an As dangling bond (backed by two Ga and one In) with added OH near the interface of Al2O3 on In0.5Ga0.5As(110) (0.6 Å into the In0.5Ga0.5As from interface 1, the upper (110) face of In0.5Ga0.5As against Al2O3) was studied in HSE06 (remark: one site in one model; the defect moves or rebonds away from this site; the site was built around H, so may be tight; a lower structure may be missing; the passivant doesn't stay bonded at the defect; its depth differs with its charge; not checked against measurements), where its ΔE_rxn for passivation against O₂ and H₂ molecules at a mid-gap E_F of In₀.₅Ga₀.₅As (negative exothermic) equals -2.95 eV and its passivation reaction energy (negative if exothermic) from H₂O, releasing 1/2 H₂, Fermi level at mid-gap of In₀.₅Ga₀.₅As equals -0.33 eV. an Al dangling bond (backed by three N) with added OH near the interface of Si3N4 on the polar faces of Al0.25Ga0.75N (Al₀.₂₅Ga₀.₇₅N side of interface 1 with Si₃N₄ (Al₀.₂₅Ga₀.₇₅N(0001), metal polarity), distance 0.7 Å) was studied in HSE06 (remark: one site in one model; the site was built around H, so may be tight; a lower structure may be missing; its depth differs with its charge; not checked against measurements), where its ΔE_rxn for passivation against O₂ and H₂ molecules at a mid-gap E_F of Al₀.₂₅Ga₀.₇₅N (negative exothermic) equals -3.64 eV and its passivation reaction energy (negative if exothermic) from H₂O, releasing 1/2 H₂, Fermi level at mid-gap of Al₀.₂₅Ga₀.₇₅N equals -1.02 eV.